Calculated properties

CoGa$_{2}$ (No. 63), (001) surface, 6.9 Å film | HISS | calculated band gap: 0.00 eV
rock-salt scandium(III) nitride (No. 225), Re on the Sc site ($\mathrm{Re_{Sc}}$), 1 in 16 | vdW-DF | net spin moment of the cell: 2 μB | largest spin moment on one atom: 1.129 μB
IrSb$_{2}$Zr$_{6}$ (No. 157), neutral Zr self-interstitial ($\mathrm{Zr_{i}}$), 27-atom cell | r²SCAN | density of states within about 0.4 eV of the Fermi level: 0.691 states/eV per atom
Al$_{2}$Cu$_{2}$NbTa (No. 38), neutral Nb-on-Al antisite defect ($\mathrm{Nb_{Al}}$) (next to 2 Al, 4 Cu, 3 Nb and 3 Ta), 36-atom cell | PBEsol (remark: doubtful: the average over energy may be far from the value at the Fermi level itself, and can even change the other way) | density of states within about 0.4 eV of the Fermi level: 0.669 states/eV per atom
AsCoTe (No. 198), S on the As site ($\mathrm{S_{As}}$), 1 in 16 | LDA (remark: doubtful: it includes the strain energy of another functional's geometry) | substitution energy: -0.23 eV
CuK$_{2}$NbS$_{4}$ (No. 70), (100) surface, 5.5 Å film | HSE06 | electron affinity: 3.16 eV
Al$_{2}$InNP$_{2}$ (No. 44) | PBEsol | formation energy: -0.52 eV/atom
O$_{4}$V$_{2}$Zn (No. 141), Mn on the vanadium site ($\mathrm{Mn_{V}}$), 1 in 8 | PBEsol | substitution energy: 1.75 eV